Simulation summary

[DFT (r2SCAN)] PbSnSSe (R3m), +0.8% uniaxial strain along [1-100]: lowest optical phonon at the zone centre (negative if imaginary) = 16.54 cm⁻¹
[DFT-PBEsol] Ir1 Pt4 (I4/m, #87), +2% [110] uniaxial strain, lateral dimensions fixed: lowest optical phonon at the zone centre (negative if imaginary) = 93.68 cm⁻¹
[DFT (r2SCAN)] vacancy-ordered double perovskite Rb2PtBr6: lowest optical phonon at the zone centre (negative if imaginary) = 24.13 cm⁻¹
[PET-OMAD-S+D3(BJ) (machine-learned potential)] Br5 Cl1 Cs2 Ge1 (I4mm, #107): lowest optical phonon at the zone centre (negative if imaginary) = 46.85 cm⁻¹
[DFT-PBEsol] ordered Cd0.2Mg0.8S0.8Se0.2 (I-4m2, #119), biaxially strained by -1.5% in the (110) plane: lowest optical phonon at the zone centre (negative if imaginary) = 49.71 cm⁻¹, mean electronic relative permittivity = 4.635, long-wavelength refractive index (mean over directions) = 2.153
[DFT-PBEsol] Bi1 O6 Sb1 Sr2 (R-3, #148), at 2 GPa: lowest optical phonon at the zone centre (negative if imaginary) = 72.40 cm⁻¹, mean electronic relative permittivity = 5.107, long-wavelength refractive index (mean over directions) = 2.260, birefringence (extraordinary less ordinary index) = -0.102
[PET-OMat-S (machine-learned potential)] ordered ZnS0.25Se0.75 (P3m1, #156), at 1.5 GPa: lowest optical phonon at the zone centre (negative if imaginary) = 43.54 cm⁻¹
[DFT-PBEsol] H4 Li2 Pd1 (I4/mmm, #139): lowest optical phonon at the zone centre (negative if imaginary) = 227.2 cm⁻¹, mean electronic relative permittivity = 5.153, long-wavelength refractive index (mean over directions) = 2.270
[SevenNet-0 (machine-learned potential)] Al1 Ba2 Nb1 O6 (Fm-3m, #225), cell parameters taken from Ba2AlBiO6: lowest optical phonon at the zone centre (negative if imaginary) = -47.63 cm⁻¹
[hybrid DFT (HSE06)] Pd4 S1 (P-421c, #114): lowest optical phonon at the zone centre (negative if imaginary) = 36.52 cm⁻¹
[hybrid DFT (HSE06)] CaCd2Zn2Te5 (R3m), -1.5% uniaxial strain along [0001]: lowest optical phonon at the zone centre (negative if imaginary) = 12.53 cm⁻¹
[hybrid DFT (HSE06)] Mg2Ga3 (R-3m): lowest optical phonon at the zone centre (negative if imaginary) = 50.97 cm⁻¹
[rVV10] S6 Te2 Zr1 (C2/m, #12), (001) plane strained biaxially by -3%, remaining dimensions unchanged: lowest optical phonon at the zone centre (negative if imaginary) = 43.80 cm⁻¹
[PET-MAD-S 1.6 (machine-learned potential)] Mo2 O3 (R-3c, #167), uniaxial strain ∥ [11-20]: +1%: lowest optical phonon at the zone centre (negative if imaginary) = 198.2 cm⁻¹
[DFT-PBEsol] Au2 Br1 Cs3 (Immm, #71), at 2 GPa: lowest optical phonon at the zone centre (negative if imaginary) = 15.67 cm⁻¹
[PET-MAD-S 1.6 (machine-learned potential)] Al2 Ge1 N4 Zn1 (I-42m, #121): lowest optical phonon at the zone centre (negative if imaginary) = 197.7 cm⁻¹
[DFT-PBEsol] Br6 Co1 Pt1 (R-3, #148): lowest optical phonon at the zone centre (negative if imaginary) = 57.51 cm⁻¹
[SevenNet-0+D3(BJ) (machine-learned potential)] Bi3 S3 Sb1 Te3 (Pm, #6), uniaxial strain ∥ [010]: -2.4%: lowest optical phonon at the zone centre (negative if imaginary) = 14.60 cm⁻¹
[hybrid DFT (HSE06)] zinc-blende CdSe (F-43m), -3% uniaxial strain along [110]: lowest optical phonon at the zone centre (negative if imaginary) = 163.1 cm⁻¹
[DFT-PBEsol] Fe1 Si2 (P4/mmm, #123): lowest optical phonon at the zone centre (negative if imaginary) = 229.0 cm⁻¹
[HISS] MgSiO3 post-perovskite, under +1.12% shear between [010] and [100]: lowest optical phonon at the zone centre (negative if imaginary) = 210.5 cm⁻¹
[DFT-PBEsol] Be1 Se3 Te1 Zn3 (R3m, #160): lowest optical phonon at the zone centre (negative if imaginary) = 40.32 cm⁻¹
[PET-MAD-S 1.6 (machine-learned potential)] ordered In0.25Al0.75As0.5Sb0.25P0.25 (Pm, #6): lowest optical phonon at the zone centre (negative if imaginary) = 45.26 cm⁻¹
[DFT (r2SCAN)] InGaAl2P4 (P-4m2): lowest optical phonon at the zone centre (negative if imaginary) = 74.42 cm⁻¹, mean lattice thermal conductivity at 300 K = 33.09 W/(m K), lattice thermal conductivity across the c axis at 300 K = 38.20 W/(m K), lattice thermal conductivity along the c axis at 300 K = 22.88 W/(m K), mean lattice thermal conductivity at 300 K with a single isotope of each element = 33.49 W/(m K)
[DFT-PBEsol] Mo1 N2 (P63/mmc, #194), at 10 GPa: lowest optical phonon at the zone centre (negative if imaginary) = 162.0 cm⁻¹, mean lattice thermal conductivity at 300 K = 145.3 W/(m K), lattice thermal conductivity across the c axis at 300 K = 140.2 W/(m K), lattice thermal conductivity along the c axis at 300 K = 155.6 W/(m K), mean lattice thermal conductivity at 300 K with a single isotope of each element = 212.9 W/(m K)
[hybrid DFT (HSE06)] Ca1 Ge2 Ir1 Ru1 (I-4m2, #119): lowest optical phonon at the zone centre (negative if imaginary) = 133.8 cm⁻¹
[PET-MAD-S 1.6 (machine-learned potential)] Al1 As2 B1 (P-4m2, #115), (001) plane strained biaxially by +1.5%, remaining dimensions unchanged: lowest optical phonon at the zone centre (negative if imaginary) = 93.37 cm⁻¹
[DFT-PBEsol] H4 Pt1 Sr2 (I4/mmm, #139), biaxially strained by -2% in the (001) plane: lowest optical phonon at the zone centre (negative if imaginary) = 91.15 cm⁻¹
[PET-OMat-S (machine-learned potential)] Co1 Si1 V1 (F-43m, #216), biaxially strained by +2.4% in the (001) plane: lowest optical phonon at the zone centre (negative if imaginary) = 271.1 cm⁻¹, mean lattice thermal conductivity at 300 K = 37.75 W/(m K), lattice thermal conductivity across the c axis at 300 K = 36.41 W/(m K), lattice thermal conductivity along the c axis at 300 K = 40.42 W/(m K), mean lattice thermal conductivity at 300 K with a single isotope of each element = 38.21 W/(m K)
[DFT-PBEsol] ZrCuGaAl (Pmmm): lowest optical phonon at the zone centre (negative if imaginary) = 102.9 cm⁻¹, electron-phonon coupling constant λ = 0.283, electrons' mean free path at 300 K = 10.31 nm
[SevenNet-0+D3(BJ) (machine-learned potential)] As1 Ta1 (I41md, #109), uniaxial strain ∥ [001]: +0.5%: lowest optical phonon at the zone centre (negative if imaginary) = 83.94 cm⁻¹
[DFT (r2SCAN)] Ga2 Mg1 Sr1 Zn1 (I-4m2, #119), biaxially strained by -0.75% in the (110) plane: lowest optical phonon at the zone centre (negative if imaginary) = 94.72 cm⁻¹